Computed values

Q: What does scalar-relativistic r²SCAN give for a neutral Re atom interacting with a neutral Hg atom in vacuum (energetically lowest electronic state obtained)?
A: The energy spacing of the two most stable electronic configurations identified at an interatomic distance of 0.45 Å is 0.07 eV, the energy spacing of the two most stable electronic configurations identified at an interatomic distance of 0.5 Å is 0.48 eV, the energy spacing of the two most stable electronic configurations identified at an interatomic distance of 0.6 Å is 0.48 eV, the energy spacing of the two most stable electronic configurations identified at an interatomic distance of 0.7 Å is 0.10 eV, the energy spacing of the two most stable electronic configurations identified at an interatomic distance of 0.8 Å is 0.24 eV and the energy spacing of the two most stable electronic configurations identified at an interatomic distance of 0.9 Å is 0.48 eV.

Task: estimate the scalar-relativistic r²SCAN result for a neutral Sb atom interacting with a neutral Ta atom in vacuum (energetically lowest electronic state obtained).
Answer: energy spacing of the two most stable electronic configurations identified at an interatomic distance of 0.4 Å 0.01 eV, energy spacing of the two most stable electronic configurations identified at an interatomic distance of 0.45 Å 0.98 eV, energy spacing of the two most stable electronic configurations identified at an interatomic distance of 1 Å 0.90 eV, energy spacing of the two most stable electronic configurations identified at an interatomic distance of 1.1 Å 0.10 eV, energy spacing of the two most stable electronic configurations identified at an interatomic distance of 1.2 Å 0.26 eV and energy spacing of the two most stable electronic configurations identified at an interatomic distance of 1.3 Å 0.17 eV

Task: estimate the scalar-relativistic r²SCAN result for a neutral Nb atom interacting with a neutral Ba atom in vacuum (energetically lowest electronic state obtained).
Answer: energy spacing of the two most stable electronic configurations identified at an interatomic distance of 0.8 Å 0.70 eV, energy spacing of the two most stable electronic configurations identified at an interatomic distance of 1.1 Å 0.17 eV, energy spacing of the two most stable electronic configurations identified at an interatomic distance of 1.2 Å 0.22 eV, energy spacing of the two most stable electronic configurations identified at an interatomic distance of 1.3 Å 0.46 eV, energy spacing of the two most stable electronic configurations identified at an interatomic distance of 1.4 Å 0.43 eV and energy spacing of the two most stable electronic configurations identified at an interatomic distance of 1.5 Å 0.02 eV

Q: What does scalar-relativistic r²SCAN give for an isolated pair of neutral Be and Ru atoms (lowest electronic state found)?
A: The energy spacing of the two most stable electronic configurations identified at an interatomic distance of 1 Å is 0.40 eV, the energy spacing of the two most stable electronic configurations identified at an interatomic distance of 1.1 Å is 0.62 eV, the energy spacing of the two most stable electronic configurations identified at an interatomic distance of 1.2 Å is 0.79 eV, the energy spacing of the two most stable electronic configurations identified at an interatomic distance of 1.3 Å is 0.12 eV, the energy spacing of the two most stable electronic configurations identified at an interatomic distance of 1.4 Å is 0.58 eV and the energy spacing of the two most stable electronic configurations identified at an interatomic distance of 1.5 Å is 0.49 eV.

Task: estimate the scalar-relativistic r²SCAN result for a neutral Ar atom interacting with a neutral Bi atom in vacuum (energetically lowest electronic state obtained).
Answer: energy spacing of the two most stable electronic configurations identified at an interatomic distance of 0.35 Å 0.52 eV, energy spacing of the two most stable electronic configurations identified at an interatomic distance of 0.4 Å 0.88 eV, energy spacing of the two most stable electronic configurations identified at an interatomic distance of 0.45 Å 0.99 eV, energy spacing of the two most stable electronic configurations identified at an interatomic distance of 0.5 Å 0.01 eV, energy spacing of the two most stable electronic configurations identified at an interatomic distance of 0.6 Å 0.02 eV and energy spacing of the two most stable electronic configurations identified at an interatomic distance of 0.8 Å 0.31 eV

Task: estimate the scalar-relativistic r²SCAN result for a neutral H atom interacting with a neutral Zr atom in vacuum (energetically lowest electronic state obtained).
Answer: energy spacing of the two most stable electronic configurations identified at an interatomic distance of 0.05 Å 0.21 eV, energy spacing of the two most stable electronic configurations identified at an interatomic distance of 0.07 Å 0.31 eV, energy spacing of the two most stable electronic configurations identified at an interatomic distance of 0.1 Å 0.41 eV, energy spacing of the two most stable electronic configurations identified at an interatomic distance of 0.125 Å 0.44 eV, energy spacing of the two most stable electronic configurations identified at an interatomic distance of 0.15 Å 0.46 eV and energy spacing of the two most stable electronic configurations identified at an interatomic distance of 0.2 Å 0.46 eV

Task: estimate the scalar-relativistic r²SCAN result for a neutral K atom interacting with a neutral Mo atom in vacuum (energetically lowest electronic state obtained).
Answer: energy spacing of the two most stable electronic configurations identified at an interatomic distance of 2.8 Å 0.59 eV and energy spacing of the two most stable electronic configurations identified at an interatomic distance of 3 Å 0.54 eV

Q: What does scalar-relativistic r²SCAN give for an isolated pair of neutral C and Cr atoms (lowest electronic state found)?
A: The energy spacing of the two most stable electronic configurations identified at an interatomic distance of 0.45 Å is 0.48 eV, the energy spacing of the two most stable electronic configurations identified at an interatomic distance of 0.5 Å is 0.20 eV, the energy spacing of the two most stable electronic configurations identified at an interatomic distance of 0.6 Å is 0.93 eV, the energy spacing of the two most stable electronic configurations identified at an interatomic distance of 0.7 Å is 0.10 eV, the energy spacing of the two most stable electronic configurations identified at an interatomic distance of 0.8 Å is 0.23 eV and the energy spacing of the two most stable electronic configurations identified at an interatomic distance of 0.9 Å is 0.54 eV.

Task: estimate the scalar-relativistic r²SCAN result for a neutral Ag atom interacting with a neutral Pb atom in vacuum (energetically lowest electronic state obtained).
Answer: energy spacing of the two most stable electronic configurations identified at an interatomic distance of 0.6 Å 0.14 eV, energy spacing of the two most stable electronic configurations identified at an interatomic distance of 0.9 Å 0.30 eV, energy spacing of the two most stable electronic configurations identified at an interatomic distance of 1 Å 0.90 eV, energy spacing of the two most stable electronic configurations identified at an interatomic distance of 1.1 Å 0.32 eV, energy spacing of the two most stable electronic configurations identified at an interatomic distance of 1.2 Å 0.46 eV and energy spacing of the two most stable electronic configurations identified at an interatomic distance of 1.3 Å 0.86 eV

Task: estimate the scalar-relativistic r²SCAN result for a neutral V atom interacting with a neutral Kr atom in vacuum (energetically lowest electronic state obtained).
Answer: energy spacing of the two most stable electronic configurations identified at an interatomic distance of 2.4 Å 0.31 eV, energy spacing of the two most stable electronic configurations identified at an interatomic distance of 2.6 Å 0.21 eV, energy spacing of the two most stable electronic configurations identified at an interatomic distance of 2.8 Å 0.15 eV and energy spacing of the two most stable electronic configurations identified at an interatomic distance of 3 Å 0.10 eV

Task: estimate the scalar-relativistic r²SCAN result for a neutral Sc atom interacting with a neutral I atom in vacuum (energetically lowest electronic state obtained).
Answer: energy spacing of the two most stable electronic configurations identified at an interatomic distance of 0.3 Å 0.29 eV, energy spacing of the two most stable electronic configurations identified at an interatomic distance of 0.35 Å 0.60 eV, energy spacing of the two most stable electronic configurations identified at an interatomic distance of 0.45 Å 0.18 eV, energy spacing of the two most stable electronic configurations identified at an interatomic distance of 1 Å 0.28 eV, energy spacing of the two most stable electronic configurations identified at an interatomic distance of 1.1 Å 0.40 eV and energy spacing of the two most stable electronic configurations identified at an interatomic distance of 1.2 Å 0.43 eV

Task: estimate the scalar-relativistic r²SCAN result for an isolated pair of neutral Cu and Rh atoms (lowest electronic state found).
Answer: energy spacing of the two most stable electronic configurations identified at an interatomic distance of 0.9 Å 0.68 eV, energy spacing of the two most stable electronic configurations identified at an interatomic distance of 1 Å 0.86 eV, energy spacing of the two most stable electronic configurations identified at an interatomic distance of 1.4 Å 0.70 eV, energy spacing of the two most stable electronic configurations identified at an interatomic distance of 1.5 Å 0.32 eV, energy spacing of the two most stable electronic configurations identified at an interatomic distance of 1.6 Å 0.04 eV and energy spacing of the two most stable electronic configurations identified at an interatomic distance of 1.8 Å 0.13 eV

Q: What does scalar-relativistic r²SCAN give for a neutral Ga atom interacting with a neutral Tc atom in vacuum (energetically lowest electronic state obtained)?
A: The energy spacing of the two most stable electronic configurations identified at an interatomic distance of 0.3 Å is 0.15 eV, the energy spacing of the two most stable electronic configurations identified at an interatomic distance of 0.35 Å is 0.11 eV, the energy spacing of the two most stable electronic configurations identified at an interatomic distance of 0.4 Å is 0.22 eV, the energy spacing of the two most stable electronic configurations identified at an interatomic distance of 0.45 Å is 0.17 eV, the energy spacing of the two most stable electronic configurations identified at an interatomic distance of 1.2 Å is 0.67 eV and the energy spacing of the two most stable electronic configurations identified at an interatomic distance of 1.3 Å is 0.28 eV.

Task: estimate the scalar-relativistic r²SCAN result for a neutral Kr atom interacting with a neutral Tc atom in vacuum (energetically lowest electronic state obtained).
Answer: energy spacing of the two most stable electronic configurations identified at an interatomic distance of 1.8 Å 0.19 eV, energy spacing of the two most stable electronic configurations identified at an interatomic distance of 2 Å 0.01 eV, energy spacing of the two most stable electronic configurations identified at an interatomic distance of 2.2 Å 0.20 eV, energy spacing of the two most stable electronic configurations identified at an interatomic distance of 2.4 Å 0.14 eV, energy spacing of the two most stable electronic configurations identified at an interatomic distance of 2.6 Å 0.13 eV and energy spacing of the two most stable electronic configurations identified at an interatomic distance of 2.8 Å 0.13 eV

Task: estimate the scalar-relativistic r²SCAN result for a neutral Al atom interacting with a neutral Pd atom in vacuum (energetically lowest electronic state obtained).
Answer: energy spacing of the two most stable electronic configurations identified at an interatomic distance of 1.1 Å 0.25 eV, energy spacing of the two most stable electronic configurations identified at an interatomic distance of 1.2 Å 0.49 eV, energy spacing of the two most stable electronic configurations identified at an interatomic distance of 1.3 Å 0.71 eV and energy spacing of the two most stable electronic configurations identified at an interatomic distance of 1.4 Å 0.91 eV

Q: What does scalar-relativistic r²SCAN give for a neutral S atom interacting with a neutral Zn atom in vacuum (energetically lowest electronic state obtained)?
A: The energy spacing of the two most stable electronic configurations identified at an interatomic distance of 0.4 Å is 0.95 eV, the energy spacing of the two most stable electronic configurations identified at an interatomic distance of 0.45 Å is 0.47 eV and the energy spacing of the two most stable electronic configurations identified at an interatomic distance of 2 Å is 0.49 eV.

Q: What does scalar-relativistic r²SCAN give for a neutral Xe atom interacting with a neutral Ta atom in vacuum (energetically lowest electronic state obtained)?
A: The energy spacing of the two most stable electronic configurations identified at an interatomic distance of 0.45 Å is 0.84 eV, the energy spacing of the two most stable electronic configurations identified at an interatomic distance of 0.5 Å is 0.86 eV, the energy spacing of the two most stable electronic configurations identified at an interatomic distance of 0.7 Å is 0.47 eV, the energy spacing of the two most stable electronic configurations identified at an interatomic distance of 0.8 Å is 0.76 eV, the energy spacing of the two most stable electronic configurations identified at an interatomic distance of 0.9 Å is 0.34 eV and the energy spacing of the two most stable electronic configurations identified at an interatomic distance of 1 Å is 0.55 eV.

Q: What does scalar-relativistic r²SCAN give for a neutral Mn atom interacting with a neutral Ge atom in vacuum (energetically lowest electronic state obtained)?
A: The energy spacing of the two most stable electronic configurations identified at an interatomic distance of 1.3 Å is 0.10 eV, the energy spacing of the two most stable electronic configurations identified at an interatomic distance of 1.4 Å is 0.06 eV, the energy spacing of the two most stable electronic configurations identified at an interatomic distance of 1.5 Å is 0.18 eV, the energy spacing of the two most stable electronic configurations identified at an interatomic distance of 1.6 Å is 0.45 eV, the energy spacing of the two most stable electronic configurations identified at an interatomic distance of 1.8 Å is 0.89 eV and the energy spacing of the two most stable electronic configurations identified at an interatomic distance of 2 Å is 0.90 eV.

Task: estimate the scalar-relativistic r²SCAN result for a neutral Be atom interacting with a neutral Pt atom in vacuum (energetically lowest electronic state obtained).
Answer: energy spacing of the two most stable electronic configurations identified at an interatomic distance of 0.15 Å 0.32 eV, energy spacing of the two most stable electronic configurations identified at an interatomic distance of 0.2 Å 0.19 eV, energy spacing of the two most stable electronic configurations identified at an interatomic distance of 0.25 Å 0.12 eV, energy spacing of the two most stable electronic configurations identified at an interatomic distance of 0.3 Å 0.12 eV, energy spacing of the two most stable electronic configurations identified at an interatomic distance of 0.35 Å 0.48 eV and energy spacing of the two most stable electronic configurations identified at an interatomic distance of 0.4 Å 0.77 eV

Task: estimate the scalar-relativistic r²SCAN result for a neutral He atom interacting with a neutral Hf atom in vacuum (energetically lowest electronic state obtained).
Answer: energy spacing of the two most stable electronic configurations identified at an interatomic distance of 0.1 Å 0.62 eV, energy spacing of the two most stable electronic configurations identified at an interatomic distance of 0.125 Å 0.53 eV, energy spacing of the two most stable electronic configurations identified at an interatomic distance of 0.15 Å 0.35 eV, energy spacing of the two most stable electronic configurations identified at an interatomic distance of 0.25 Å 0.17 eV, energy spacing of the two most stable electronic configurations identified at an interatomic distance of 0.3 Å 0.33 eV and energy spacing of the two most stable electronic configurations identified at an interatomic distance of 0.35 Å 0.58 eV

Q: What does scalar-relativistic r²SCAN give for a neutral Ba atom interacting with a neutral W atom in vacuum (energetically lowest electronic state obtained)?
A: The energy spacing of the two most stable electronic configurations identified at an interatomic distance of 1.5 Å is 0.03 eV, the energy spacing of the two most stable electronic configurations identified at an interatomic distance of 1.6 Å is 0.45 eV, the energy spacing of the two most stable electronic configurations identified at an interatomic distance of 1.8 Å is 0.66 eV, the energy spacing of the two most stable electronic configurations identified at an interatomic distance of 2 Å is 0.40 eV, the energy spacing of the two most stable electronic configurations identified at an interatomic distance of 2.2 Å is 0.17 eV and the energy spacing of the two most stable electronic configurations identified at an interatomic distance of 2.4 Å is 0.27 eV.

Q: What does scalar-relativistic r²SCAN give for an isolated pair of neutral Cs and Pt atoms (lowest electronic state found)?
A: The energy spacing of the two most stable electronic configurations identified at an interatomic distance of 0.4 Å is 0.38 eV, the energy spacing of the two most stable electronic configurations identified at an interatomic distance of 0.45 Å is 0.34 eV, the energy spacing of the two most stable electronic configurations identified at an interatomic distance of 0.5 Å is 0.70 eV, the energy spacing of the two most stable electronic configurations identified at an interatomic distance of 0.6 Å is 0.02 eV, the energy spacing of the two most stable electronic configurations identified at an interatomic distance of 0.8 Å is 0.32 eV and the energy spacing of the two most stable electronic configurations identified at an interatomic distance of 0.9 Å is 0.49 eV.

Task: estimate the scalar-relativistic r²SCAN result for a neutral Ba atom interacting with a neutral Hf atom in vacuum (energetically lowest electronic state obtained).
Answer: energy spacing of the two most stable electronic configurations identified at an interatomic distance of 0.6 Å 0.86 eV, energy spacing of the two most stable electronic configurations identified at an interatomic distance of 0.7 Å 0.07 eV, energy spacing of the two most stable electronic configurations identified at an interatomic distance of 0.8 Å 0.86 eV, energy spacing of the two most stable electronic configurations identified at an interatomic distance of 0.9 Å 0.87 eV, energy spacing of the two most stable electronic configurations identified at an interatomic distance of 1 Å 0.86 eV and energy spacing of the two most stable electronic configurations identified at an interatomic distance of 1.1 Å 0.84 eV

Q: What does scalar-relativistic r²SCAN give for a neutral O atom interacting with a neutral Ni atom in vacuum (energetically lowest electronic state obtained)?
A: The energy spacing of the two most stable electronic configurations identified at an interatomic distance of 0.5 Å is 0.78 eV, the energy spacing of the two most stable electronic configurations identified at an interatomic distance of 0.6 Å is 0.28 eV, the energy spacing of the two most stable electronic configurations identified at an interatomic distance of 0.7 Å is 0.05 eV, the energy spacing of the two most stable electronic configurations identified at an interatomic distance of 0.8 Å is 0.07 eV, the energy spacing of the two most stable electronic configurations identified at an interatomic distance of 0.9 Å is 0.14 eV and the energy spacing of the two most stable electronic configurations identified at an interatomic distance of 1 Å is 0.38 eV.